c-silicon, Hf_{i}, charge +1, spin 3/2, about Td symmetry, nucleus: Si with 4 Si at 2.34 to 2.36 Å, 4.54 Å from the atom with the most spin, mean of 12 alike by PBEsol on HSE06 geometries => spin-up minus spin-down electron count in the atom's Voronoi cell 0.017 electrons